{"compound": "zircon-type HfSiO4", "system": "P–Ti complex (PSi–TiHf), charge -1, spin 1, about Cs symmetry, nucleus: Hf with 8 O at 2.12 to 2.31 Å, 3.6 Å from the atom with the most spin", "method": "HSE06 hybrid DFT", "remark": "hardly checked against measurements for such a metal; the isotropic part lacks core polarization", "principal component of A(¹⁷⁷Hf) with the smallest absolute value [MHz]": 2.01, "hafnium-177 hyperfine interaction tensor eigenvalue with the middle absolute value [MHz]": 2.07, "¹⁷⁷Hf principal hyperfine coupling constant (largest in magnitude) [MHz]": 2.39}
{"compound": "Pt2Si", "space_group": "I4/mmm", "system": "free-standing 0.33 nm thick (101) film, 3 atomic layers, both faces Pt-terminated and cut 0.82 Å above the next Si layer", "method": "RPBE on rescaled r2SCAN geometries", "remark": "not checked against measurements", "E − E_bulk per atom at 0 K [eV/atom]": 0.728, "surface excess energy based on nominal area at 0 K [J/m²]": 1.21}
{"compound": "single adsorbed silver atom on (111)-oriented iridium strained 1.5% in biaxial tension", "method": "DFT (PBEsol)", "remark": "the same calculation in r2SCAN+rVV10 missed its lab check on metal adatoms", "adatom binding energy relative to the free atom (negative = bound) [eV]": -2.906}
{"compound": "otherwise clean Si(001)-(2×1) surface whose top layer is Ge", "system": "reaction C3H7* → H* + C3H6(g) (β-hydride elimination; the group's β H atom goes to a surface Ge atom that is two bonds from its site) at the two atoms of one dimer (Ge-C3H7 and Ge-H), lateral cell size 2.36 nm²", "method": "r2SCAN+rVV10", "remark": "a state with two lone dangling bonds may have a lower, spin-polarized form", "post-step minus pre-step surface dipole moment per cell (outward positive, any released gas excluded) [e Å]": -0.13}
{"compound": "initially bare GaN(10-10), after replacing 3.0 N per nm² by 3 F each", "system": "reaction N(surface) + 3/2 F2(g) → 3 F(surface) + 1/2 N2(g), 0.99 nm² cell", "method": "HSE06//r2SCAN+rVV10", "remark": "not checked against measurements", "avg. reaction energy, zero to current coverage [eV]": -10.94}
{"compound": "V_O with added F near the a-HfO2/a-InGa3Zn2O8 interface", "system": "a-HfO2 side of interface 1, d = 0.2 Å", "method": "r2SCAN meta-GGA", "remark": "one site in one model; includes a wider rearrangement of the stack; a lower structure may be missing; not checked against measurements", "F dissociation energy to interstitial F 4.0 Å into a-HfO2, EF at the VBM of a-InGa3Zn2O8 [eV]": 0.72}
{"compound": "ruthenium oxide RuO2", "space_group": "P42/mnm", "system": "rutile phase", "method": "RPBE", "lattice parameter a [Å]": 4.561, "c-axis lattice parameter [Å]": 3.134, "experiment": "a = 4.52, c = 3.12 Å (C4 (rutile) type)"}
{"compound": "pristine rutile GeO2(110)", "system": "etch step Br2(g) → Br (on 1 Ge) + Br (on 1 O) (Br2 breaking its Br-Br bond), 1.07 nm² slab model", "method": "r2SCAN+rVV10", "remark": "not checked against measurements; may be too low, as electrons may enter the slab's coarsely sampled conduction band; sensitive to the slab's thickness", "E(TS) − E(adsorbed reactants) [eV]": 1.14, "E(TS) − E(separated reactants) [eV]": 0.39, "reverse barrier height [eV]": 0.88, "ΔE‡_overall (maximum of Ej − Ei with state j after state i) [eV]": 1.14}
{"compound": "gaseous CF3CO", "system": "name: trifluoroacetyl radical", "method": "G0W0@ωB97X-D3(BJ)//ωB97X-D3(BJ)", "remark": "not checked against measurements", "ionization energy of occupied level 1, counted from the highest, degenerate levels grouped [eV]": 10.2, "ionization energy of occupied level 2, counted from the highest, degenerate levels grouped [eV]": 14.7, "ionization energy of occupied level 3, counted from the highest, degenerate levels grouped [eV]": 15.9, "ionization energy of occupied level 4, counted from the highest, degenerate levels grouped [eV]": 16.0, "ionization energy of occupied level 5, counted from the highest, degenerate levels grouped [eV]": 16.2, "ionization energy of occupied level 6, counted from the highest, degenerate levels grouped [eV]": 16.2}
{"compound": "Si-N cleavage reaction in silicon nitride wet etching by aqueous NH2O⁻ (model cluster Si(NHSiH3)3-NH2)", "system": "with 3 extra explicit water molecules and 1 M etchant, via an associative route", "method": "ωB97M-V/SMD//B3LYP-D4", "remark": "this method missed its lab check", "relative electronic energy of TS4 (Si–N bond breaking, separated reactants set to zero) [kJ mol⁻¹]": -45.3}
{"compound": "a-Ga-Zn-O (cation ratio Ga:Zn = 2:1)", "system": "Ga atom (bonded to 4 O; 3.12 Å from the defect) at an O vacancy holding one H (charge +1; as H on metal; the missing O was bonded to 2 Ga and 1 Zn; nearest metals Zn at 1.9 Å, Ga at 2.0 Å, Ga at 2.5 Å, Ga at 3.1 Å and Ga at 3.2 Å)", "method": "LAK on r2SCAN geometries", "remark": "such values missed their lab check; a learned potential made the glass", "⁷¹Ga NMR quadrupolar coupling parameter C_Q [MHz]": -15.2}
{"compound": "Al(CH3)2Cl on the Al/Rh-terminated (110) surface of RhAl at an initial Cl coverage of 5.9 atoms nm⁻²", "system": "lateral cell area: 1.01 nm²", "method": "r2SCAN+rVV10//rev-vdW-DF2", "remark": "the same calculation in rev-vdW-DF2 missed its lab check on clean surfaces; the layer rearranges into a higher form than its reference, and a lower one may exist; an adsorbed state may be short-lived", "Ead (negative = bound) [eV]": -1.25, "ΔE_ads relative to the clean surface (positive = weaker adsorption) [eV]": 0.61}